When Ba<sub>3</sub>CaRuO<sub>6</sub> (space group No. 167) is calculated with r2SCAN shifted to the HSE06 gap, the refractive index at 589 nm (across c) is 2.12 and the refractive index at 589 nm (along c) is 2.17.
We ran r2SCAN + SOC on Zn<sub>2</sub>Ni<sub>3</sub>O<sub>8</sub> (space group No. 12) and found that its valence spin splitting is 0.00 meV, its valence spin splitting coefficient α is 0.00 eV Å, its conduction spin splitting is 0.00 meV and its conduction spin splitting coefficient α is 0.00 eV Å.